With WC, we obtain for MgIrLiZn (F222) (remark: doubtful: it includes the strain energy of another functional's geometry) an energy of mixing from MgIrZn2 and MgIrLi2 in the I4/mmm structure of -51.35 meV/atom.